DFT results

Sr2RhIr3Si4 (P-4m2) by DFT (r2SCAN) → resistivity × MFP, worst axis 61.2 ×10⁻¹⁶ Ω m²
Li3Ce2PaS6 (C2/m) by DFT (r2SCAN) → resistivity × MFP, worst axis 92.7 ×10⁻¹⁶ Ω m², transport spin polarization P_t 57 %
RuPt4 (I4/m) by DFT (r2SCAN) → resistivity × MFP, worst axis 7.45 ×10⁻¹⁶ Ω m², transport spin polarization P_t 9 %
Ag6Zn5 (C2/m) by DFT (r2SCAN) → resistivity × MFP, worst axis 15.4 ×10⁻¹⁶ Ω m²
UPdSb (P63/mmc) by DFT (r2SCAN) → resistivity × MFP, worst axis 73.5 ×10⁻¹⁶ Ω m², transport spin polarization P_t 76 %
Sc2Mg2Zn (I4/mmm) by DFT (r2SCAN) → resistivity × MFP, worst axis 22.3 ×10⁻¹⁶ Ω m²
MoNiRhPt (I-4m2) by DFT (r2SCAN) → resistivity × MFP, worst axis 8.97 ×10⁻¹⁶ Ω m²
PdAg2Au2 (P-1) by DFT (r2SCAN) → resistivity × MFP, worst axis 14.4 ×10⁻¹⁶ Ω m²
Sr2Pd4PtGe3 (P-4m2) by DFT (r2SCAN) → resistivity × MFP, worst axis 22.0 ×10⁻¹⁶ Ω m²
Sr2Ag4In3 (Cmce) by DFT (r2SCAN) → resistivity × MFP, worst axis 20.9 ×10⁻¹⁶ Ω m²
MnPd3Al2 (P4/mmm) by DFT (r2SCAN) → resistivity × MFP, worst axis 33.5 ×10⁻¹⁶ Ω m²
LaRuIn (C2/m) by DFT (r2SCAN) → resistivity × MFP, worst axis 28.5 ×10⁻¹⁶ Ω m²